First-principles data

HfLuLaCaO6 in Pc, no. 7 | HSE06 | calculated band gap: 6.22 eV
ordered Mg0.7Zn0.3O in Cmmm, no. 65 | HSE06 | calculated band gap: 4.11 eV
In2Sc2CuNa3S8 in P2/m, no. 10 | HSE06 | calculated band gap: 2.23 eV
Cu13O7 in C2/m, no. 12 | r2SCAN+U+rVV10 | calculated band gap: 0.10 eV